Calculations on a neutral tellurium monovacancy (V_Te) in a sheet of Hf₃S₂Se₂Te₂ (calculated in a cell of 27 atoms) with PBEsol yield a separation of the outermost nuclei along the surface normal of 3.925 Å, an average outward breathing displacement of the defect's nearest neighbours of 0.291 Å and a maximum atomic displacement in the host lattice of 0.306 Å.
Calculations on a neutral bismuth antisite on the antimony site (Bi_Sb) in a sheet of BiSbSe₂Te (calculated in a cell of 20 atoms) with LDA yield a separation of the outermost nuclei along the surface normal of 7.256 Å, an average outward breathing displacement of the defect's nearest neighbours of 0.064 Å and a maximum atomic displacement in the host lattice of 0.095 Å.
With PBE, we obtain for chlorine on the selenium site (Cl_Se) (next to 2 Hf and 1 Ti) in a sheet of HfTiSe₄ (doped with 12.5% chlorine) a separation of the outermost nuclei along the surface normal of 3.237 Å, a mean distance between the dopant and its 3 nearest neighbours of 2.633 Å and an areal strain based on area per atom of -0.855 %.
Calculations on tellurium on the chlorine site (Te_Cl) in a sheet of lead chloride (doped with 7.14% tellurium) with PBEsol yield a separation of the outermost nuclei along the surface normal of 3.345 Å, a mean distance between the dopant and its 3 nearest neighbours of 3.106 Å and an areal strain based on area per atom of -0.317 %.
Calculations on a neutral selenium monovacancy (V_Se) (site 2 of 3) in a sheet of gallium selenide (calculated in a cell of 36 atoms) with PBEsol yield a separation of the outermost nuclei along the surface normal of 5.416 Å, an average outward breathing displacement of the defect's nearest neighbours of -0.262 Å and a maximum atomic displacement in the host lattice of 0.453 Å.
Calculations on iodine on the tellurium site (I_Te) in a sheet of tungsten ditelluride (doped with 12.5% iodine, biaxially strained in-plane by +2%) with PBEsol yield a separation of the outermost nuclei along the surface normal of 3.634 Å, a mean distance between the dopant and its 3 nearest neighbours of 2.777 Å and an areal strain based on area per atom of 0.000 %.
Calculations on a neutral gallium monovacancy (V_Ga) in a sheet of gallium telluride (calculated in a cell of 36 atoms) with PBEsol yield a separation of the outermost nuclei along the surface normal of 5.148 Å, an average outward breathing displacement of the defect's nearest neighbours of -0.653 Å and a maximum atomic displacement in the host lattice of 1.609 Å.